Computed values

r2SCAN+rVV10 run on ScSi (010) [Cmcm]/WS2 (0001) [P6_3/mmc] interface finished: shortest nearest-neighbor distance across the interface = 2.71 angstrom, interface dipole potential step ΔV = -1.64 eV